DFT results

According to r²SCAN, CaGd2O4 (Cmcm) has a c-axis hole effective mass of 0.85 m_e, a hole mass along the a-axis of 10 m_e and a hole effective mass along [010] of 14 m_e.
According to r2SCAN+U, monoclinic Na2Li2MnO4 (No. 12) has a hole effective mass along [010] of 1.3 m_e and a hole effective mass at 6° from the normal to the ab plane of 2.5 m_e.
According to r²SCAN, monoclinic RbK3Mg2Ge2 (No. 6) has an effective mass of holes at an angle of 6° to [10−1] of 0.85 m_e, a hole effective mass along [010] of 1.3 m_e and an effective mass of holes at an angle of 7° to [101] of 4.8 m_e.
At the r2SCAN+rVV10 level, triclinic C14H15ClN2O (No. 2) shows an effective mass of holes at an angle of 18° to [11−1] of 8.0 m_e, an effective mass of holes at an angle of 18° to [111] of 9.9 m_e and an effective mass of holes at an angle of 8° to [1−10] of 19 m_e.
At the r²SCAN level, orthorhombic Lu2WO6 (No. 19) shows a hole effective mass along [010] of 12 m_e, a hole mass along the a-axis of 12 m_e and a c-axis hole effective mass of 13 m_e.
At the r²SCAN level, triclinic Ca2V2O7 (No. 2) shows an effective mass of holes at 30° to the bc-plane normal of 5.4 m_e, an effective hole mass at 36 degrees from the direction perpendicular to the a–c plane of 9.2 m_e and a hole effective mass at 28 degrees from the crystallographic c direction of 13 m_e.
At the r2SCAN+rVV10 level, orthorhombic CaYbInS4 (No. 62) shows a hole effective mass along [010] of 1.1 m_e, a c-axis hole effective mass of 1.3 m_e and a hole mass along the a-axis of 2.8 m_e.
At the r2SCAN+U level, triclinic BaFeBP2O9 (No. 2) shows an effective mass of holes at an angle of 17° to [1−11] of 13 m_e and an effective mass of holes at an angle of 24° to [111] of 47 m_e.
At the r2SCAN+rVV10 level, monoclinic HfCl2 (No. 11) shows a hole effective mass along [010] of 0.91 m_e, a hole effective mass m_h* at 4° from [100] of 0.94 m_e and a hole effective mass at 4° from the normal to the ab plane of 1.7 m_e.
According to r2SCAN+U, Na2LiTiCl6 (P1) has an effective mass of holes at an angle of 4° to [1−11] of 8.1 m_e, a [1−1−1] hole mass of 9.6 m_e and an effective mass of holes at an angle of 2° to [11−1] of 26 m_e.
At the r2SCAN+rVV10 level, monoclinic C4H9CdCl3N2O (No. 14) shows a c-axis hole effective mass of 2.3 m_e.
According to r²SCAN, SiO2 (C2/m) has a hole effective mass along [010] of 23 m_e, a hole effective mass at 4 degrees from the crystallographic c direction of 37 m_e and an effective mass of holes at 4° to the bc-plane normal of 41 m_e.